Calculated properties

MgMn3OTe3 (space group C2) / hybrid DFT (HSE06) / magnetization M: 0.0 Bohr magnetons per atom
tetragonal CoNi$_2$Cu (space group P4/mmm, No. 123) / WC / magnetization M: 0.7 Bohr magnetons per atom
PtMnSe4 (space group P2/m) / rVV10 (remark: not the ground state) / magnetization M: 0.5 Bohr magnetons per atom
cubic Ba$_2$CoSbO$_6$ (space group Fm$\bar{3}$m, No. 225) / DFT (r2SCAN) (remark: not the ground state) / magnetization M: 0.4 Bohr magnetons per atom